PBE+D3(BJ) run on In3TeSeS (Cm, #8), at p = 4.5 GPa (remark: doubtful: the gap is so narrow that the bands may be inverted) finished: hole eff. mass (directional harmonic avg.) = 0.305 m₀
PET-MAD-S 1.6 (machine-learned potential) run on Hf2Ti2AlN3 (P-3m1, #164) finished: cell volume per atom = 12.5 A^3/atom